DFT results

Task: estimate the DFT-r2SCAN result for the (010) face of NaCrTiO4 (sodium chromium titanium oxide) in Pmmn.
Answer: ionization potential 2.32 eV

Task: estimate the r2SCAN+U result for LaWO4I in Pc.
Answer: bulk modulus 72 GPa

Q: What does DFT-r2SCAN give for Sc4CO3 in I4/mmm?
A: The shear modulus is 137 GPa and the Young's modulus is 331 GPa.

Task: estimate the DFT-HSE06 result for CaSb3S3Br5 in Pm.
Answer: calculated least direct gap 2.64 eV and calculated band gap with spin-orbit coupling 2.43 eV

Task: estimate the DFT-r2SCAN result for Zn10Ti19O48 (zinc titanium oxide) in P1.
Answer: electron self-trapping energy 0.61 eV, depth of the self-trapped electron's level 1.51 eV and depth of the level of an electron self-trapped on Ti 1.51 eV

Task: estimate the G₀W₀@r2SCAN result for PdSn3O8 in Cmmm.
Answer: calculated band gap by G0W0 2.50 eV

Q: What does DFT-r2SCAN give for the (02-27) face of Rb2Ba2Ca3H12 (rubidium barium calcium hydride) in R-3?
A: The surface energy is 0.41 J/m².

Task: estimate the DFT-r2SCAN result for the (112) surface of Ta4WGe3 in I4/mcm.
Answer: surface energy 2.10 J/m²

Task: estimate the the study of doping limits (r2SCAN, against HSE06's band edges) result for Ba3Sr6Mg6Cu6As4P8 in C2/m.
Answer: n-type doping limit below the conduction-band bottom 0.16 eV and p-type doping limit above the valence-band top -0.86 eV

Task: estimate the r2SCAN+U+rVV10 result for GdAlTi15Ge15O48 in R3.
Answer: density 4.28 g/cm³ and energy above competing phases 133 meV/atom

Q: What does DFT-r2SCAN give for ScFeGa5 in P4/mmm?
A: The energy of formation is -0.36 eV per atom.

Q: What does r2SCAN+rVV10 give for Na2NiPt2Si3 (sodium nickel platinum silicide) in P3m1?
A: The shear modulus is 12 GPa and the Young's modulus is 34 GPa.

Task: estimate the DFT-r2SCAN result for LiCa2CeSeS3 in Pnma.
Answer: volume 22.9 Å³ per atom

Q: What does r2SCAN+rVV10 give for Ta2WMo2O14 (tantalum tungsten molybdenum oxide) in P-1?
A: The energy of formation is -2.50 eV per atom.

Q: What does DFT-r2SCAN give for Rb2ThTi2O7 (rubidium thorium titanium oxide) in I4/mmm?
A: The volume is 14.1 Å³ per atom.

Task: estimate the DFT-r2SCAN result for MgSc2SiO6 in P2_1/c.
Answer: density 4.20 g/cm³ and cohesive energy 6.53 eV/atom

Q: What does DFT-r2SCAN give for AcNb3O9 (actinium niobium oxide) in P2_12_12_1?
A: The bulk modulus is 167 GPa.

Task: estimate the DFT-r2SCAN result for Rh3Pt4As8P6 in P2/m.
Answer: energy of formation -0.60 eV per atom

Q: What does DFT-r2SCAN give for a neutral N vacancy in Li2MgHf2N4 in P3m1 (N-rich)?
A: The defect formation energy is 2.68 eV.

Q: What does a search for surface states (r2SCAN) give for zinc-blende AlAs in F-43m?
A: The calculated part of the gap that surface states fill is 0.49 eV, the calculated reach of filled surface states into the gap is 0.00 eV and the calculated reach of empty surface states into the gap is 0.49 eV.

Q: What does DFT-r2SCAN give for RbCuGaAlS4 in C2/c?
A: The energy of formation is -1.11 eV per atom.

Q: What does DFT-r2SCAN give for an interstitial H atom (H_i) in zinc orthosilicate phase II (remark: in a cell of 28 atoms)?
A: The binding energy of one added H atom is -2.14 eV and the volume that one added H atom takes up is 10.2 Å³.

Task: estimate the r2SCAN+U result for K3MoO5 in P-3m1.
Answer: density 2.76 g/cm³ and energy above competing phases 71 meV/atom

Task: estimate the DFT-r2SCAN result for Zr4Si5Se3 in P4mm.
Answer: energy of formation -0.96 eV per atom